r²SCAN+D3(BJ) run on Rb2Sc2F4BrCl3 (space group I4mm) finished: V/N = 23 Å³/atom
PBEsol run on BaCu2GeS3Se (space group P1), +1% (100) biaxial strain finished: V/N = 22 Å³/atom
PBEsol run on MgCaO2 (space group R-3m), -2.4% (0001) biaxial strain finished: V/N = 11 Å³/atom
r²SCAN+SOC run on KAgSbCl6 (space group C2) finished: V/N = 31 Å³/atom
PET-MAD-S 1.6+D3(BJ) (machine-learned potential) run on ScAlN2 (space group P4/mmm), +1.2% biaxial strain in the (001) plane finished: V/N = 10 Å³/atom
HSE06 run on BaGd2O3 (space group P-3m1) (remark: not the ground state) finished: V/N = 17 Å³/atom
MACE-MPA-0 (machine-learned potential) run on BaSr2O3 (space group Immm) finished: V/N = 19 Å³/atom
PBEsol run on YNiHgGe2 (space group I-4m2) finished: V/N = 18 Å³/atom